formula  theory  remark  ion-clamped dielectric constant  relative permittivity ε_r (static)
amorphous Zn0.73Sn0.22In0.05O1.245  r2SCAN+rVV10  a learned potential made the glass  4.32  15.1
amorphous La0.54Hf0.24Al0.22O0.68N0.63  r2SCAN+rVV10  a learned potential made the glass  5.37  26.3
amorphous Si62H24N7O7 (density 2.322 g/cm³)  r2SCAN+rVV10  a learned potential made the glass  10.9  13.1
amorphous Bi2O3/SiO2-doped TeO2 (11.7 mol% Bi2O3 and 11.2 mol% SiO2)  r2SCAN+rVV10  a learned potential made the glass  4.44  22.0
amorphous SiO2-La2O3 (25 mol% La2O3, balance SiO2)  r2SCAN+rVV10  a learned potential made the glass  3.07  13.0
amorphous Si56Al22Zr22 oxynitride with 22% N  r2SCAN+rVV10  a learned potential made the glass  3.30  9.08
amorphous Sc2O3-ZrO2-HfO2 (32.5 mol% Sc2O3 and 27.8 mol% HfO2, balance ZrO2)  r2SCAN+rVV10  a learned potential made the glass  4.46  23.3
amorphous Si0.68Al0.32O0.44N0.93  r2SCAN+rVV10  a learned potential made the glass  3.55  7.99
amorphous In41Zn40Hf19 oxide  r2SCAN+rVV10  a learned potential made the glass  4.35  17.8
amorphous MgO-doped SiO2 (14 mol% MgO)  r2SCAN+rVV10  a learned potential made the glass  2.22  4.55
amorphous Ti62Ta23Sc10Zr5 oxide  r2SCAN+rVV10  a learned potential made the glass  5.10  26.7
amorphous Nb2O5-doped TiO2 (11.1 mol% Nb2O5)  r2SCAN+rVV10  a learned potential made the glass  5.42  31.5
amorphous Hf88Te12 oxide  r2SCAN+rVV10  a learned potential made the glass  4.35  20.0
amorphous Ga0.47In0.29Sn0.24O1.62  r2SCAN+rVV10  a learned potential made the glass  4.06  15.4
amorphous Al0.65Si0.35O1.22N0.3  r2SCAN+rVV10  a learned potential made the glass  2.95  8.07
amorphous SiO2-HfO2-La2O3 (41.4 mol% HfO2 and 14.9 mol% La2O3, balance SiO2)  r2SCAN+rVV10  a learned potential made the glass  3.47  13.7
amorphous Ge40S37Si23  r2SCAN+rVV10  a learned potential made the glass  9.66  12.7
amorphous Al2O3-MgO-ZrO2 (42.9 mol% Al2O3 and 8.6 mol% ZrO2, balance MgO)  r2SCAN+rVV10  a learned potential made the glass  2.91  10.2
amorphous Bi39Al21W10Te30 oxide  r2SCAN+rVV10  a learned potential made the glass  4.25  19.4
amorphous Al2O3-SrO-HfO2-SiO2 (32.4 mol% SrO, 10.3 mol% HfO2 and 10.3 mol% SiO2, balance Al2O3)  r2SCAN+rVV10  a learned potential made the glass  2.85  9.98
amorphous Ti74Hf19Ba7 oxide  r2SCAN+rVV10  a learned potential made the glass  5.12  27.6
amorphous Se56Sb25Ge19  r2SCAN+rVV10  a learned potential made the glass  11.0  24.7
amorphous Hf73Ba27 oxynitride with 49% N  r2SCAN+rVV10  a learned potential made the glass  5.14  21.6
amorphous Hf0.76Si0.17Al0.07O0.79N0.79  r2SCAN+rVV10  a learned potential made the glass  5.37  21.4
amorphous Si0.8Al0.2O0.41N  r2SCAN+rVV10  a learned potential made the glass  3.69  8.06
amorphous Hf0.86Ti0.14O2  r2SCAN+rVV10  a learned potential made the glass  4.62  21.4
amorphous B0.67Si0.33O1.09N0.38  r2SCAN+rVV10  a learned potential made the glass  2.53  4.32
amorphous Zn0.54In0.46O1.23  r2SCAN+rVV10  a learned potential made the glass  4.54  14.5
amorphous As44Ge22Se34  r2SCAN+rVV10  a learned potential made the glass  10.1  15.0
amorphous Ti51Al31Zr18 oxide  r2SCAN+rVV10  a learned potential made the glass  4.68  21.7
amorphous Ge22In13Se65  r2SCAN+rVV10  a learned potential made the glass  7.30  12.3
amorphous In2O3-SiO2-SnO2-WO3 (21 mol% SiO2, 9.7 mol% SnO2 and 8.1 mol% WO3, balance In2O3)  r2SCAN+rVV10  a learned potential made the glass  4.12  14.5